Computed values

formula & symmetry & functional & result \\
\hline
cubic Cs$_{16}$Ag$_{7}$Nd$_{8}$SnBr$_{48}$ & Fm-3m, #225 & GGA-PBEsol & mass density 4.57 g/cm^3; decomposition energy (negative if stable) 62 meV per atom; density of states at the Fermi energy 0.18 per eV per atom \\
rhombohedral BaRh$_{12}$Si$_{6}$ & R-3m, #166 & r²SCAN & mass density 8.74 g/cm^3; decomposition energy (negative if stable) -25 meV per atom; cohesive energy of the solid 5.77 eV atom⁻¹; density of states at the Fermi energy 0.51 per eV per atom \\